Simulation summary

## polar orthorhombic (Pca21) Hf0.5Zr0.5O2 with La on 6.25% of the cation sites and compensating vacancies on 1.56% of the O sites, clamped to the polar phase's (001) plane at +1% biaxial strain, in its own lowest orientation, one quasi-random Hf15Zr15La2O63 cell
HSE06 on r2SCAN+rVV10 geometries results
remark: not checked against measurements
relative energy (polar Pca2_1 film = 0): -4.1 meV per formula unit

## layered hexagonal (held flat) AlN with B on 8.33% of the cation sites, clamped to the wurtzite phase's (0001) plane at +1% biaxial strain, one quasi-random Al44B4N48 cell
DFT (LDA) results
remark: not checked against measurements
a: 3.076 angstrom
c lattice parameter: 4.440 angstrom